[rev-vdW-DF2] hexafluorobutadiene adsorbed on bare TiN(111), ending in Ti, coverage 1.08 per nm², intact (remark: at best metastable, as a reacted form is lower in r2SCAN+rVV10): shortest F_ads–Ti_surf bond distance = 2.33 Å